formula, symmetry, system, theory, remark, activation energy of diffusion at a fixed vacancy concentration [eV]
ScAl, "Pm-3m, cubic", "vacancy-mediated migration of Ti, substitutional on the Al site, paired with V_Al", RPBE on r2SCAN geometries, "the same calculation in r2SCAN missed its lab check; the whole cell distorts, so it may depend on the cell's size; an upper bound", 2.64
Ni2Si, Pnma, "Zn migration by the vacancy mechanism, on Ni's site, paired with a vacancy of Ni, axes b < a < c", r²SCAN, this method missed its lab check, 1.06
zirconium(III) nitride (ZrN), "Fm-3m, cubic", "vacancy-mediated migration of Os, substitutional on the Zr site, paired with V_Zr", PBEsol on r2SCAN geometries, the same calculation in r2SCAN missed its lab check; a structure wasn't relaxed in its final electronic state, 2.86
rhodium aluminide (RhAl), "Pm-3m, cubic", "vacancy-mediated migration of Ga, substitutional on the Al site, paired with V_Al", r²SCAN, this method missed its lab check, 2.10